According to PBEsol, rhombohedral ZnMg4Te5 (R3m) has a formation energy of -0.7 eV per atom.

According to PBEsol, tetragonal ZnSm2Si (P4/mmm) has a density of 7.169 g/cm³, a mean distance to the nearest neighbour of 3.096 Å, a lattice constant a of 4.991 Å, a lattice constant c of 3.666 Å and a mean distance from the Sm site to its 14 nearest neighbours of 3.301 Å.

According to SOGGA, tetragonal In4CoMn3 (P4/mmm) has a density of states within about 0.2 eV of the Fermi level of 0.644 states/eV per atom, a spin polarisation near the Fermi level of -18.92 %, a largest spin moment on one atom of 2.907 μB, a magnetocrystalline anisotropy (positive for an easy axis) of 0.213 meV/atom, a magnetocrystalline anisotropy per volume (positive for an easy axis) of 2.161 MJ/m³ and an orbital moment of the most magnetic element of 0.019 μB.

According to rev-vdW-DF2, Ti3PtS4Te4 (P2/m) (on the lattice of Hf3PtS4Te4) has a calculated band gap of 0.0 eV.

At the r2SCAN level, Ir3Rh3Pt2Al8 (Fmm2) (Fmm2 order with 71% unlike pairs) shows a formation energy of -1.1 eV per atom.

According to r2SCAN+rVV10, rhombohedral AlCr2YO6 (R3) (R3 chemical order, 100% hetero-pairs) has a net magnetic moment of 0.6 μB per atom.

At the r2SCAN level, Mg2LuBiO6 (R3) shows a shear modulus (Hill average) of 80.16 GPa, a Young's modulus (Hill average) of 202.1 GPa, an elastic constant C11 of 264.1 GPa, an elastic constant C12 of 108.0 GPa and an elastic constant C13 of 81.53 GPa.

According to PBEsol, cubic CuCo4Ta (F-43m) ((001) plane strained biaxially by +3%) has a density of 11.21 g/cm³, a mean distance to the nearest neighbour of 2.411 Å, a shortest distance from Ta to its first shell of neighbours of 2.662 Å, a longest distance from Ta to its first shell of neighbours of 2.850 Å and a strain normal to the (001) plane of -2.827 %.

According to r2SCAN, Cs2AgAuTe2 (P-6m2) (remark: without LO-TO splitting) has a highest zone-center phonon frequency of 135 cm⁻¹.

According to r2SCAN, NbFeGa5 (P4/mmm) has a density of 7.772 g/cm³, a mean distance to the nearest neighbour of 2.517 Å, a lattice constant a of 4.025 Å, a lattice constant c of 6.561 Å and a mean distance from the Nb site to its 12 nearest neighbours of 2.834 Å.

According to PET-OMat-S (machine-learned potential), TaMnCoRh (I-4m2) (remark: doubtful: it relaxed to a cell whose proportions differ from the given one's by over 8%) has a shear modulus (Hill average) of 56.89 GPa, a Young's modulus (Hill average) of 154.8 GPa, a highest zone-centre vibration of the computed cell of 235.1 cm⁻¹, a Poisson's ratio (Hill average) of 0.360, a longitudinal speed of sound in a polycrystal of 4.718 km/s and a transverse speed of sound in a polycrystal of 2.205 km/s.

According to HSE06, cubic AlRhRuTi (F-43m) ((110) plane strained biaxially by -2.4%) (remark: doubtful) has a calculated smallest direct gap of 0.331 eV.

According to r2SCAN, orthorhombic In2AuNi2Sn (Cmmm) has a density of states within about 0.2 eV of the Fermi level of 0.484 states/eV per atom.

According to PET-OMat-S (machine-learned potential), orthorhombic Hg2PbSTe2 (Imm2) has a lowest optical phonon at the zone centre (negative if imaginary) of 10.94 cm⁻¹.

At the rVV10 level, monoclinic Pd2HfSe6 (C2/m) ((010) plane strained biaxially by +2%) shows a density of states within about 0.2 eV of the Fermi level of 0.174 states/eV per atom, an energy relative to the unstrained cell of 3.722 meV/atom and a mean in-plane stress, positive in tension of 1.231 GPa.

According to r2SCAN, hexagonal Pd3Mg (P6_3/mmc) has a density of states within about 0.2 eV of the Fermi level of 0.951 states/eV per atom, a shear modulus (Hill average) of 29.21 GPa, a Young's modulus (Hill average) of 81.98 GPa, an elastic constant C11 of 178.6 GPa, an elastic constant C12 of 141.7 GPa and an elastic constant C13 of 101.4 GPa.

According to r2SCAN, Ba2IrCuGa4 (Amm2) has a density of states within about 0.2 eV of the Fermi level of 0.503 states/eV per atom.

According to PBEsol, monoclinic Ni3CoCa8 (Pm) has a net magnetic moment of 0.0 μB per atom.

At the r2SCAN level, orthorhombic Ni6Pd5Mn (Pmm2) shows a density of states within about 0.4 eV of the Fermi level of 1.050 states/eV per atom, a spin polarisation near the Fermi level of -63.69 % and a largest spin moment on one atom of 3.688 μB.

According to PBEsol, trigonal Zn5HgSe2Te4 (P3m1) has a calculated band gap of 0.0 eV.

At the MACE-MPA-0 (machine-learned potential) level, Ba4Pt (Pm-3m) shows a lowest optical phonon at the zone centre (negative if imaginary) of 37.29 cm⁻¹.

At the PET-OMat-S+D3(BJ) (machine-learned potential) level, monoclinic Al3GaInSb5 (Cm) shows an elastic Debye temperature of 245.4 K.

At the PBEsol level, HfTiAsSb (P3m1) (P3m1 order with 12% unlike pairs) shows a volume of 20 Å³ per atom.

According to r2SCAN+rVV10, C10H14O4Pt (P-1) (+0.5% biaxial strain in the (001) plane) has a longest distance from Pt to its first shell of neighbours of 1.987 Å and a strain normal to the (001) plane of -0.329 %.

At the PBEsol level, tetragonal NiPt8 (I4/mmm) shows a bulk modulus of 280 GPa.

According to HSE06, beta-ZnNi (Pm-3m) has a calculated band gap of 0.0 eV.

At the PBEsol level, tetragonal AgRbC2 (P4_2/mmc) shows a mean electron effective mass of 0.40 electron masses.

According to r2SCAN, trigonal RuV2 (P-3m1) has a lattice constant a of 4.210 Å, a lattice constant c of 5.155 Å, a density of 8.517 g/cm³ and a mean distance to the nearest neighbour of 2.556 Å.

According to PBEsol, Ir2Ni (P-3m1) (-1.5% biaxial strain in the (11-20) plane) has a density of states within about 0.2 eV of the Fermi level of 1.248 states/eV per atom, a mean Fermi velocity of 4.063 10⁵ m/s, an energy relative to the unstrained cell of 12.59 meV/atom and a mean in-plane stress, positive in tension of -10.45 GPa.

According to BEEF-vdW, orthorhombic Ga2IrLa (Cmcm) has a density of states within about 0.2 eV of the Fermi level of 0.721 states/eV per atom.

According to HSE06, Ba2SnTe3 (C2/c) (-1.5% biaxial strain in the (001) plane) has a volume of 40 Å³ per atom.

At the TPSS level, Ga4CO4 (Cmc21) (on the lattice of Al4CO4) (remark: doubtful) shows a hole mass (harmonic mean over directions) of 0.843 m_e.